Formula, Symmetry, System, Theory, Remark, Result
UWN4, "P4/mmm, tetragonal", -, HSE06, -, density of states within about 0.2 eV of the Fermi energy 0.128 states/eV per atom
GeSiC, "I-4m2, tetragonal", -1.5% biaxial strain in the (001) plane, PBEsol, -, density of states within about 0.2 eV of the Fermi energy 0.199 states/eV per atom; strain energy 4.411 meV atom⁻¹; average in-plane stress (tensile positive) -3.683 GPa
MAX-phase Ti2GaC, -, "+2.4% uniaxial strain along [0001], other dimensions held", MS2, -, density of states within about 0.2 eV of the Fermi energy 0.328 states/eV per atom
KCl2, "Fm-3m, cubic", -, rev-vdW-DF2, -, density of states within about 0.2 eV of the Fermi energy 2.417 states/eV per atom; average vF 1.738 10⁵ m/s; relative energy vs. the C2/m polymorph 329.3 meV atom⁻¹
MnP-type PdGe, Pnma, "-3.6% biaxial strain in the (001) plane, other dimensions held", r2SCAN, -, density of states within about 0.2 eV of the Fermi energy 0.233 states/eV per atom; strain energy 45.42 meV atom⁻¹; average in-plane stress (tensile positive) -13.60 GPa
Nb3ZnIn2, "P4/mmm, tetragonal", -, HSE06, doubtful, density of states within about 0.2 eV of the Fermi energy 0.325 states/eV per atom
Co3Al4, "I4/mmm, tetragonal", -, OFR2, -, density of states within about 0.2 eV of the Fermi energy 0.393 states/eV per atom; degree of spin polarisation around EF 1.02 %; largest on-site spin moment 1.123 Bohr magnetons
MgHf4N5, Immm, on the lattice of MgTi4N5, HSE06, -, density of states within about 0.2 eV of the Fermi energy 0.152 states/eV per atom